Calculated properties

When Bi substituting for Hf (site 2 of 2) in Hf2ZrSnS8 in P2/m (1 in 4) is calculated with PBE+D3(BJ), the calculated gap between filled and empty levels is 0.000 eV.
When N on the O site (N_{O}) (3-fold site) in M'-YTaO4 (x_N = 12.5%) is calculated with PBE0, the calculated gap between filled and empty levels is 3.030 eV, the net spin moment of the cell is 1 μB and the largest spin moment on one atom is 0.600 μB.
We ran DFT (PBE) on InGaAsSb in Pm, No. 6 and found that its calculated gap between filled and empty levels is 0.000 eV.
We ran DFT (PBEsol) on CdHgSeTe in R3m and found that its calculated gap between filled and empty levels is 0.000 eV.
When Br on the S site (Br_{S}) (next to 3 Ti) in ZrTiS2Se2 in P3m1, No. 156 (substitution level 1/8) is calculated with PBE+D3(BJ), the calculated gap between filled and empty levels is 0.000 eV.
When ordered InAs0.25Sb0.75 in Amm2, No. 38 is calculated with DFT (PBE), the calculated gap between filled and empty levels is 0.000 eV.
When a neutral C vacancy (V_{C}) (site 4 of 6) in ordered Sn0.5Si0.5C in P3m1, No. 156 (periodic cell with 36 atoms) is calculated with DFT (PBEsol), the calculated gap between filled and empty levels is 0.000 eV.
When a neutral native Ge interstitial (Ge_{i}) in ordered Sn0.0625Ge0.0625Si0.875 in P-42m, No. 111 (periodic cell with 32 atoms) is calculated with DFT-LDA, the calculated gap between filled and empty levels is 0.000 eV and the calculated widest gap near the Fermi level is 0.202 eV.